Crystal	Symmetry	System	Functional	Remark	Result
Ag₄Cu(110)	I4/m, tetragonal	slab thickness = 13.4 Å	vdW-DF-C09	-	electron work function 4.14 eV
O₇Sr₃Ta₂	I4/mmm, tetragonal	vanadium incorporated on the Ta sublattice, on 1 of 4 sublattice sites	r²SCAN	-	energy of substitution -1.60 eV
In₂NiSc₂Sn₄(110)	Cmmm, orthorhombic	slab thickness = 12.4 Å	GGA-PBEsol	-	near-Fermi-level density of states (DOS, window half-width ≈ 0.2 eV) 0.535 states/eV per atom
Ba₂Cu₄Sb₃Sn	P4̄m2, tetragonal	-	HSE	-	near-Fermi-level density of states (DOS, window half-width ≈ 0.4 eV) 0.269 states/eV per atom
Ca3NbN3	Cmcm	O substituting for N (6-fold site), 1 in 12	DD-r²SCANH	doubtful	total spin magnetic moment of the cell 0.000 μ_B; maximum local spin moment 0.068 μ_B
fluorite calcium fluoride	-	Zr incorporated on the Ca sublattice, on 1 of 8 sublattice sites	r²SCAN	-	energy of substitution 4.06 eV
ordered Hg₀.₂Zn₀.₈Se₀.₄S₀.₄Te₀.₂	Pm, monoclinic	-	Stillinger-Weber (force field)	-	speed of sound (shear waves, polycrystal) 2.194 km s⁻¹; Debye temperature from elastic constants 255.9 K
AlGa₂La₄(101̄1)	R3̄m, rhombohedral	slab thickness = 13.3 Å	r²SCAN	-	near-Fermi-level density of states (DOS, window half-width ≈ 0.2 eV) 0.772 states/eV per atom